First-principles data

formula & space group & expt. & theory & result \\
\hline
rhombohedral CoHPO$_{4}$·H$_{2}$O & R$\bar{3}$ & - & r2SCAN+U & hole mass (in the ab plane) 21 m_e; hole mass (along c) 7.3 m_e \\
cubic RbBaF$_{6}$ & Pm$\bar{3}$ & - & HSE06 & computed band gap 4.41 eV \\
rhombohedral Y$_{3}$MgZn$_{8}$ & R3m & - & r2SCAN & resistivity times mean free path along worst axis 33.1 ×10⁻¹⁶ Ω m² \\
orthorhombic Mn$_{3}$SiO$_{4}$F$_{2}$ & Pnma & - & r2SCAN+U & largest spin moment within a sphere 4.22 μB; mean spin splitting in the top 1 eV of filled states 0.014 eV; mean spin splitting in the bottom 1 eV of empty states 0.007 eV; best other order less best altermagnet 4.7 meV per magnetic atom \\
CaGa2S4 & P21/c & - & r2SCAN & mean Bader charge (Ca) 1.58 e; mean Bader charge (Ga) 1.33 e; mean Bader charge (S) -1.06 e \\
Sr2MnNpS6 & P21/c & - & r2SCAN & site moments (Mn) 3.89 μB; site moments (Np) 2.27 μB \\
orthorhombic ErSi & Cmcm & density = 7.852 g/cm³ (TlI type, X-ray) & r2SCAN & shear modulus 72.4 GPa; Young's modulus 175 GPa; Poisson ratio 0.21; density 7.79 g/cm³; hydrostatic bulk modulus 99.4 GPa; universal anisotropy index 0.49 \\
monoclinic LiCl$_{5}$ & Cm & - & r2SCAN+rVV10 & electron mass within layers 6.8 m_e; electron density of states mass 2.8 m_e; effective density of conduction states at 300 K 1.2e+20 per cm³; distance to the next conduction band 0.93 eV; hole mass 3.4 m_e; hole mass within layers 2.6 m_e \\